Computed values

| crystal | space group | method | Young's modulus [GPa] |
|---|---|---|---|
| LiZn12 | I4/mmm, tetragonal | DFT-r2SCAN | 50 |